Simulation summary

[r2SCAN] Ta5Ru6Pd (space group Immm): resistivity times mean free path along worst axis = 36.1 ×10⁻¹⁶ Ω m²
[r2SCAN] Sc2Zn16Si (space group R3m): wavelength (dip in reflectance) = 700 nm, reflectance (dip in reflectance) = 58 %